DFT (PBEsol) run on trigonal Ga2AlAs3 (P31m), Si_Ga center (site 1 of 2), 1/12 substitution finished: calculated widest DOS gap near the Fermi level EF = 0.485 eV, calculated highest occupied to lowest unoccupied eigenvalue gap = 0.000 eV
HSE06 hybrid DFT run on tetragonal ThNCl (P4/nmm) finished: calculated lowest direct band-gap energy E_dir = 4.078 eV
revM06 run on rhombohedral Cs2Rb3CuSb2 (R3m) (remark: doubtful: it includes the strain energy of another functional's geometry) finished: ΔE_mix vs. R-3m Cs5CuSb2 and R-3m Rb5CuSb2 = -17.29 meV per atom
HSE06 hybrid DFT run on rhombohedral perovskite LaAlO3, Sc_La center, 1/8 substitution finished: unit-cell edge length a = 5.340 Å, unit cell dimension c = 13.07 Å, volume change per atom = -0.680 %